Simulation summary

Ca2HfZrSbP3 (Pm)
functional: HSE06
density of states within about 0.2 eV of the Fermi energy: 0.105 states/eV per atom